First-principles data

formula, symmetry, system, method, remark, result
β-Ga2O3, C2/m, "Au on Ga's site, charge -1, spin 1/2, on the Ga site with 6 O at a mean 2.00 Å, about C1 symmetry, nucleus: O with 3 Ga at 1.85 to 2.08 Å and 1 Au at 2.17 Å, 2.17 Å from the atom with the most spin", DD-PBE0 on HSE06 geometries, -, isotropic hyperfine interaction with the oxygen-17 nucleus -63.3 MHz; ¹⁷O dipolar hyperfine coupling T (A∥ = a_iso + 2T) -17.7 MHz; e²qQ/h for ¹⁷O -1.95 MHz; spin density integrated over the atom's Voronoi cell 0.103 electrons
amorphous indium-gallium oxide (1:1 In:Ga), -, "In atom (bonded to 5 O at 2.04 to 2.29 Å), defect-free, quenched sample 5", HSE06 on r2SCAN geometries, "such values missed their lab check, which had only other elements; a learned potential made the glass", quadrupole coupling constant C_Q of ¹¹⁵In 205 MHz
amorphous 10:1:1 indium-gallium-zinc oxide, -, "O atom (bonded to 2 In, 1 Ga and 1 Zn; 3.26 Å from the defect) at an O vacancy holding two H (charge +2; as one H on metal and a hydroxyl; the missing O was bonded to 3 In and 1 Ga; nearest metals Ga at 1.8 Å, In at 2.2 Å, In at 2.5 Å, In at 2.8 Å and In at 3.6 Å)", LAK on r2SCAN geometries, such values missed their lab check; a learned potential made the glass; includes a lasting rearrangement of the glass, ¹⁷O quadrupole coupling constant (C_Q) 2.44 MHz
the reaction SiHCl3* → SiCl3* + H* on Ni/Si-terminated NiSi(111) precovered with 1.9 dmap per nm², -, "1.54 nm² cell, dmap: 1-dimethylamino-2-propoxide", RPBE//rev-vdW-DF2, "the layer has a lower arrangement that the search missed; the barrier may be too low, as DFT didn't follow the whole path", saddle-point energy with respect to the gaseous reactant 1.36 eV
amorphous gallium-zinc oxide (1:1 Ga:Zn), -, "Ga atom (bonded to 4 O at 1.82 to 1.88 Å) (the lower in coupling of 2 such), defect-free, quenched sample 3", DFT-r2SCAN, "such values missed their lab check; a learned potential made the glass; the sign means little, as η is near 1", C_Q(⁷¹Ga) -12.2 MHz; EFG asymmetry parameter η 0.94
α-quartz SiO2, "P3_221, trigonal", "pair made of a lithium interstitial and silicon-site magnesium, charge +1, spin 1, about C2 symmetry, nucleus: O with 2 Si at 1.60 to 1.63 Å, 2.5 Å from the atom with the most spin, mean of 2 alike", r2SCAN on HSE06 geometries, the ground state is unsure; in a test radical the isotropic part was over 25% off the all-electron value, isotropic hyperfine interaction with the oxygen-17 nucleus -6.73 MHz; ¹⁷O dipolar hyperfine coupling T (A∥ = a_iso + 2T) -7.61 MHz
Ag(111) + 4.6 O/nm² (adsorbed on the bare surface), -, "reaction O(g) → O(surface), 0.86 nm² cell", r2SCAN+rVV10, "this method missed its lab check; a rebuilt layer, which a real surface needn't reach", mean ΔE_rxn from zero up to this coverage -3.42 eV
bare m-WO3(001) surface, -, "etch step CF4(g) → CF3 (on 1 O) + F (on 1 W) (CF4 breaking its C-F bond), 1.08 nm² cell", rev-vdW-DF2//r2SCAN+rVV10, not checked against measurements, initial-state adsorption energy E_ads (negative values indicate binding) -0.25 eV; reaction energy relative to the separated reactants -0.35 eV